Calculated properties

Q: What does r2SCAN+rVV10 give for C13H12N2O2 (P-1)?
A: The effective mass of holes in a direction inclined at 13° to [01−1] is 3.8 mₑ, the effective mass of holes at 9° to the a-axis is 9.8 mₑ and the effective mass of holes at 21° to the ac-plane normal is 43 mₑ.